glassy FeSiB (atomic ratio Fe:Si:B = 73:13:14) / DFT-r2SCAN (remark: a learned potential made the glass) / harmonic heat capacity (100 K): 0.233 J/(g K) / harmonic heat capacity (150 K): 0.337 J/(g K) / harmonic heat capacity (200 K): 0.401 J/(g K) / harmonic heat capacity (250 K): 0.441 J/(g K) / harmonic heat capacity (300 K): 0.466 J/(g K) / harmonic heat capacity (400 K): 0.496 J/(g K)
Ti₂₉.₄La₄.₈O₆₅.₉ glass / r2SCAN+rVV10 (remark: a learned potential made the glass) / harmonic heat capacity (500 K): 0.708 J/(g K) / harmonic heat capacity (600 K): 0.734 J/(g K)
Sn₁₉.₈Ga₈.₄In₅.₁Zn₃.₃O₆₃.₃ glass / r2SCAN+rVV10 (remark: a learned potential made the glass) / harmonic heat capacity (500 K): 0.468 J/(g K) / harmonic heat capacity (600 K): 0.484 J/(g K)
Si–Sr–O–N glass (27.3 at.% Si, 11.7 at.% Sr, 50 at.% O and 11 at.% N) / r2SCAN+rVV10 (remark: a learned potential made the glass) / harmonic heat capacity (100 K): 0.235 J/(g K) / harmonic heat capacity (150 K): 0.350 J/(g K) / harmonic heat capacity (200 K): 0.443 J/(g K) / harmonic heat capacity (250 K): 0.520 J/(g K) / harmonic heat capacity (300 K): 0.583 J/(g K) / harmonic heat capacity (400 K): 0.677 J/(g K)
Hf–Al–La–O–N glass (35.2 at.% Hf, 2 at.% Al, 2 at.% La, 30.5 at.% O and 30.5 at.% N) / r2SCAN+rVV10 (remark: a learned potential made the glass) / harmonic heat capacity (100 K): 0.111 J/(g K) / harmonic heat capacity (150 K): 0.160 J/(g K) / harmonic heat capacity (200 K): 0.199 J/(g K) / harmonic heat capacity (250 K): 0.229 J/(g K) / harmonic heat capacity (300 K): 0.251 J/(g K) / harmonic heat capacity (400 K): 0.280 J/(g K)
Si–Al–Mg–B–O–N glass (15.5 at.% Si, 11.5 at.% Al, 10.2 at.% Mg, 7.1 at.% B, 29.6 at.% O and 26.2 at.% N) / r2SCAN+rVV10 (remark: a learned potential made the glass) / harmonic heat capacity (100 K): 0.232 J/(g K) / harmonic heat capacity (150 K): 0.403 J/(g K) / harmonic heat capacity (200 K): 0.554 J/(g K) / harmonic heat capacity (250 K): 0.681 J/(g K) / harmonic heat capacity (300 K): 0.785 J/(g K) / harmonic heat capacity (400 K): 0.938 J/(g K)
Si₂₅.₄Ca₉.₇Mg₂.₂O₆₂.₇ glass / r2SCAN+rVV10 (remark: a learned potential made the glass) / harmonic heat capacity (100 K): 0.285 J/(g K) / harmonic heat capacity (150 K): 0.438 J/(g K) / harmonic heat capacity (200 K): 0.561 J/(g K) / harmonic heat capacity (250 K): 0.659 J/(g K) / harmonic heat capacity (300 K): 0.740 J/(g K) / harmonic heat capacity (400 K): 0.860 J/(g K)
Zn₂₆.₃W₈.₁Ga₆.₁O₅₉.₆ glass / r2SCAN+rVV10 (remark: a learned potential made the glass) / harmonic heat capacity (500 K): 0.487 J/(g K) / harmonic heat capacity (600 K): 0.503 J/(g K)
Si₂₄.₆Al₁₀.₅O₆₄.₉ glass / r2SCAN+rVV10 (remark: a learned potential made the glass) / harmonic heat capacity (500 K): 0.982 J/(g K) / harmonic heat capacity (600 K): 1.04 J/(g K)
GeAsSe glass (atomic ratio Ge:As:Se = 24:39:37) / r2SCAN+rVV10 (remark: a learned potential made the glass) / harmonic heat capacity (100 K): 0.220 J/(g K) / harmonic heat capacity (150 K): 0.268 J/(g K) / harmonic heat capacity (200 K): 0.291 J/(g K) / harmonic heat capacity (250 K): 0.303 J/(g K) / harmonic heat capacity (300 K): 0.311 J/(g K) / harmonic heat capacity (400 K): 0.318 J/(g K)
Si–B–O–N glass (29.8 at.% Si, 9.9 at.% B, 32 at.% O and 28.3 at.% N) / r2SCAN+rVV10 (remark: a learned potential made the glass) / harmonic heat capacity (500 K): 1.01 J/(g K) / harmonic heat capacity (600 K): 1.09 J/(g K)
GeTe glass (atomic ratio Ge:Te = 41:59) / r2SCAN+rVV10 (remark: a learned potential made the glass) / harmonic heat capacity (100 K): 0.188 J/(g K) / harmonic heat capacity (150 K): 0.212 J/(g K) / harmonic heat capacity (200 K): 0.222 J/(g K) / harmonic heat capacity (250 K): 0.227 J/(g K) / harmonic heat capacity (300 K): 0.230 J/(g K) / harmonic heat capacity (400 K): 0.233 J/(g K)
SnAsSbSe glass (atomic ratio Sn:As:Sb:Se = 8:18:11:63) / r2SCAN+rVV10 (remark: a learned potential made the glass) / harmonic heat capacity (500 K): 0.285 J/(g K) / harmonic heat capacity (600 K): 0.286 J/(g K)
Si–Mg–B–O–N glass (28.4 at.% Si, 10.9 at.% Mg, 2.5 at.% B, 32 at.% O and 26.2 at.% N) / r2SCAN+rVV10 (remark: a learned potential made the glass) / harmonic heat capacity (100 K): 0.234 J/(g K) / harmonic heat capacity (150 K): 0.398 J/(g K) / harmonic heat capacity (200 K): 0.540 J/(g K) / harmonic heat capacity (250 K): 0.660 J/(g K) / harmonic heat capacity (300 K): 0.759 J/(g K) / harmonic heat capacity (400 K): 0.906 J/(g K)
Ga₁₁.₃Si₉.₉W₇Zn₇O₆₄.₈ glass / r2SCAN+rVV10 (remark: a learned potential made the glass) / harmonic heat capacity (500 K): 0.550 J/(g K) / harmonic heat capacity (600 K): 0.575 J/(g K)
Al₂₂.₆Si₁₀.₉Ca₅.₄O₆₁.₁ glass / r2SCAN+rVV10 (remark: a learned potential made the glass) / harmonic heat capacity (100 K): 0.255 J/(g K) / harmonic heat capacity (150 K): 0.418 J/(g K) / harmonic heat capacity (200 K): 0.556 J/(g K) / harmonic heat capacity (250 K): 0.669 J/(g K) / harmonic heat capacity (300 K): 0.760 J/(g K) / harmonic heat capacity (400 K): 0.890 J/(g K)
glassy FeCoCrB (atomic ratio Fe:Co:Cr:B = 39:31:10:20) / DFT-r2SCAN (remark: a learned potential made the glass) / harmonic heat capacity (500 K): 0.495 J/(g K) / harmonic heat capacity (600 K): 0.503 J/(g K)
AsSbS glass (atomic ratio As:Sb:S = 8:60:32) / r2SCAN+rVV10 (remark: a learned potential made the glass) / harmonic heat capacity (100 K): 0.199 J/(g K) / harmonic heat capacity (150 K): 0.234 J/(g K) / harmonic heat capacity (200 K): 0.251 J/(g K) / harmonic heat capacity (250 K): 0.260 J/(g K) / harmonic heat capacity (300 K): 0.266 J/(g K) / harmonic heat capacity (400 K): 0.271 J/(g K)
Al₁₆.₆Zr₁₀.₈Si₅.₄Hf₃.₂O₆₃.₉ glass / r2SCAN+rVV10 (remark: a learned potential made the glass) / harmonic heat capacity (100 K): 0.183 J/(g K) / harmonic heat capacity (150 K): 0.299 J/(g K) / harmonic heat capacity (200 K): 0.396 J/(g K) / harmonic heat capacity (250 K): 0.473 J/(g K) / harmonic heat capacity (300 K): 0.533 J/(g K) / harmonic heat capacity (400 K): 0.614 J/(g K)
amorphous GeSe / r2SCAN+rVV10 (remark: a learned potential made the glass) / harmonic heat capacity (100 K): 0.229 J/(g K) / harmonic heat capacity (150 K): 0.274 J/(g K) / harmonic heat capacity (200 K): 0.295 J/(g K) / harmonic heat capacity (250 K): 0.307 J/(g K) / harmonic heat capacity (300 K): 0.313 J/(g K) / harmonic heat capacity (400 K): 0.320 J/(g K)
Si–La–Al–O–N glass (23 at.% Si, 12.8 at.% La, 1.9 at.% Al, 50.4 at.% O and 11.8 at.% N) / r2SCAN+rVV10 (remark: a learned potential made the glass) / harmonic heat capacity (500 K): 0.597 J/(g K) / harmonic heat capacity (600 K): 0.628 J/(g K)
In₃₁Zn₅.₂Ge₄O₅₉.₈ glass / r2SCAN+rVV10 (remark: a learned potential made the glass) / harmonic heat capacity (100 K): 0.176 J/(g K) / harmonic heat capacity (150 K): 0.252 J/(g K) / harmonic heat capacity (200 K): 0.310 J/(g K) / harmonic heat capacity (250 K): 0.352 J/(g K) / harmonic heat capacity (300 K): 0.382 J/(g K) / harmonic heat capacity (400 K): 0.419 J/(g K)
B–Al–Si–O–N glass (20 at.% B, 12.2 at.% Al, 11.3 at.% Si, 28.3 at.% O and 28.3 at.% N) / r2SCAN+rVV10 (remark: a learned potential made the glass) / harmonic heat capacity (100 K): 0.230 J/(g K) / harmonic heat capacity (150 K): 0.396 J/(g K) / harmonic heat capacity (200 K): 0.547 J/(g K) / harmonic heat capacity (250 K): 0.680 J/(g K) / harmonic heat capacity (300 K): 0.794 J/(g K) / harmonic heat capacity (400 K): 0.970 J/(g K)
Si₂₄Zr₆.₈B₃O₆₆.₂ glass / r2SCAN+rVV10 (remark: a learned potential made the glass) / harmonic heat capacity (500 K): 0.832 J/(g K) / harmonic heat capacity (600 K): 0.883 J/(g K)